{"formula": "hexagonal GaN", "case": "ruthenium substitutional on gallium, charge +2, spin 1/2, about Cs symmetry, nucleus: Ga with 4 N at 1.92 to 2.07 Å, 3.19 Å from the atom with the most spin", "xc": "r²SCAN on HSE06 geometries", "CQ(⁶⁹Ga) [MHz]": 37.5, "Voronoi atomic spin population ρ [electrons]": 0.014}